Calculated properties

The initial uptake of bis(acetylacetonato)dicarbonylruthenium with no inhibitor on bare C54-TiSi2(001) surface relative to amorphous SiO2 (OH density 4.1 nm⁻²) (at 10 Pa precursor) was studied in transition-state theory on rev-vdW-DF2//r²SCAN+rVV10 (no better than guessing on published processes) (remark: this method missed its lab check on sticking probabilities; first steps on ideal surfaces, not a film's selectivity; one patch of a glass that a learned potential made; the limits are for a further step that takes 1 s or no time; the slab has a lower form; this approach missed its lab check on selectivity; uptake on SiO2 is rough; uptake on TiSi2(001) may be too high), where its lower limit of log10(uptake rate on TiSi2(001) / uptake rate on SiO2) at 150 °C equals 6.8 and its upper-bound log10 uptake-rate ratio TiSi2(001)/SiO2 at 150 °C equals 12.8.